{"compound": "dicobalt germanide", "system": "(100) slab, about 7 Å thick, with Ni for the outermost Co", "method": "r²SCAN", "DOS near EF (about ±0.2 eV) [states/eV per atom]": 0.713, "spin polarization ratio near the Fermi energy [%]": -45.59, "largest atomic spin magnetic moment [μ_B]": 2.022}
{"compound": "Cu8Si", "space_group": "I4/mmm", "method": "r²SCAN", "DOS near EF (about ±0.2 eV) [states/eV per atom]": 0.274}
{"compound": "LaRhSn", "space_group": "P-62m, #189", "system": "(10-10) facet, 19.3 Å film", "method": "HSE", "DOS near EF (about ±0.2 eV) [states/eV per atom]": 0.547}
{"compound": "CaRhGa3", "space_group": "I4mm", "system": "(100) surface, 10.5 Å film", "method": "optB88-vdW", "DOS near EF (about ±0.2 eV) [states/eV per atom]": 0.521}
{"compound": "Co6Ga5Ge", "space_group": "Cmmm", "system": "(010) surface, 12.1 Å film", "method": "GGA-PBEsol", "DOS near EF (about ±0.2 eV) [states/eV per atom]": 0.560, "largest atomic spin magnetic moment [μ_B]": 0.000}
{"compound": "Mg₄Pt₂Ga₃", "space_group": "C2/m, #12", "method": "EV93", "DOS near EF (about ±0.2 eV) [states/eV per atom]": 0.254}
{"compound": "D022 NbAl3", "space_group": "I4/mmm", "method": "vdW-DF-cx", "DOS near EF (about ±0.2 eV) [states/eV per atom]": 0.156, "average electron speed at the Fermi level [10⁵ m/s]": 2.879}
{"compound": "CoTi₂Ge₂", "space_group": "P4/mbm, #127", "system": "(100) facet, 12.1 Å film", "method": "r²SCAN", "DOS near EF (about ±0.2 eV) [states/eV per atom]": 0.539}
{"compound": "Mg3ScNi4", "space_group": "P4/mmm", "system": "(110) surface, 8.7 Å film", "method": "r²SCAN+rVV10", "DOS near EF (about ±0.2 eV) [states/eV per atom]": 0.459}
{"compound": "CaNi₂Ga₂", "space_group": "I4/mmm, #139", "system": "(100) facet, 6.1 Å film", "method": "HSE", "DOS near EF (about ±0.2 eV) [states/eV per atom]": 0.355}
{"compound": "Au₃InSbBi", "space_group": "P2₁/m, #11", "system": "(010) facet, 6.1 Å film", "method": "HSE", "remark": "doubtful", "DOS near EF (about ±0.2 eV) [states/eV per atom]": 0.250}
{"compound": "Zr₄Ag₃", "space_group": "I4/mmm, #139", "system": "(100) facet, 5.0 Å film", "method": "r²SCAN", "DOS near EF (about ±0.2 eV) [states/eV per atom]": 1.205}
{"compound": "HfGaAl", "space_group": "P4/nmm, #129", "system": "(100) facet, 3.8 Å film", "method": "r²SCAN+SOC", "remark": "doubtful", "DOS near EF (about ±0.2 eV) [states/eV per atom]": 0.852}
{"compound": "NiCu₂Al₂", "space_group": "Cm, #8", "system": "(010) facet, 3.5 Å film", "method": "optB86b-vdW", "remark": "doubtful", "DOS near EF (about ±0.2 eV) [states/eV per atom]": 0.358}
{"compound": "TiIrZn2", "space_group": "F-43m", "method": "HISS+SOC", "DOS near EF (about ±0.2 eV) [states/eV per atom]": 0.559, "average electron speed at the Fermi level [10⁵ m/s]": 4.256}
{"compound": "ScZr₄In₅", "space_group": "P4/mmm, #123", "system": "(101) facet, 9.3 Å film", "method": "r²SCAN", "DOS near EF (about ±0.2 eV) [states/eV per atom]": 0.774}
{"compound": "ScHfRuCo", "space_group": "P4mm, #99", "system": "(110) facet, 8.9 Å film", "method": "HSE", "DOS near EF (about ±0.2 eV) [states/eV per atom]": 0.392, "spin polarization ratio near the Fermi energy [%]": -17.67, "largest atomic spin magnetic moment [μ_B]": 1.612}
{"compound": "Nb4SiBi2", "system": "(100) film, about 10 Å thick (on the ordered crystal's own axes), with Ta for the outermost Nb", "method": "r²SCAN", "DOS near EF (about ±0.2 eV) [states/eV per atom]": 0.625}
{"compound": "AgCu₂Al₂", "space_group": "P4/mbm, #127", "method": "HSE", "DOS near EF (about ±0.2 eV) [states/eV per atom]": 0.179}
{"compound": "TaRh", "space_group": "P4/nmm", "method": "GGA-PBEsol", "DOS near EF (about ±0.2 eV) [states/eV per atom]": 0.858}
{"compound": "Ti₂ZnAl", "space_group": "P4/mmm, #123", "system": "(110) facet, 3.9 Å film", "method": "r²SCAN", "DOS near EF (about ±0.2 eV) [states/eV per atom]": 1.598}
{"compound": "LuMn2Ge2", "space_group": "I4/mmm", "system": "(100) surface, 7.7 Å film", "method": "HSE", "DOS near EF (about ±0.2 eV) [states/eV per atom]": 0.393, "spin polarization ratio near the Fermi energy [%]": 30.02, "largest atomic spin magnetic moment [μ_B]": 3.869}
{"compound": "nickel selenide", "space_group": "P-3m1, #164", "system": "atomically thin sheet, 2 layers", "method": "DFT-LDA", "DOS near EF (about ±0.2 eV) [states/eV per atom]": 0.831}
{"compound": "MgZr3Co2", "space_group": "P4/mmm", "system": "(110) surface, 8.6 Å film", "method": "r²SCAN", "DOS near EF (about ±0.2 eV) [states/eV per atom]": 0.747, "spin polarization ratio near the Fermi energy [%]": 16.31, "largest atomic spin magnetic moment [μ_B]": 1.185}